Calculated properties

| Compound | Case | Method | Remark | Rice-Wang change in the work of separation per solute atom (negative if embrittling) (solute left where the cleavage finds it) [eV] |
|---|---|---|---|---|
| Pb solute at the Σ5(310)[001] STGB in fcc Cu | one impurity atom per 0.81 nm² | PBEsol | only its sign in r2SCAN was checked against measurements | -0.91 |
| Ti solute at the Σ11 (332)/[1-10] symmetrical tilt grain boundary of bcc Mo | one impurity atom per 0.93 nm² | PBEsol | only its sign in r2SCAN was checked against measurements | -0.12 |